Calculated properties

According to r²SCAN, hexagonal LaNi₆Ga₄ (P6̄m2) has an ε″ (interband, 3 eV) of 11 and an ε″ (interband, 5 eV) of 8.3.